Computed values

With GGA-PBEsol, we obtain for TlInSn2Bi2 in Pm (2 + 2 superlattice) an avg. distance from In to its 12 NNs of 3.388 Å and an avg. distance from Tl to its 12 NNs of 3.443 Å.